Task: estimate the PBE+D3(BJ) result for the (11-20) ZnPbNP surface in P3m1, #156 (3.8 Å thin film).
Answer: ionization energy 5.33 eV

Task: estimate the r2SCAN result for the (100) surface of Mg2Cd2HgTeSe4 in C2 (4.8 Å film).
Answer: computed band gap 1.65 eV